Simulation summary

Crystal  Space group  Theory  Repulsive spin-fluctuation interaction strength μ_s
ZrMoGe  Pnma  DFT-LDA  0.07
NaCl-type scandium monosulfide  -  DFT-LDA  0.10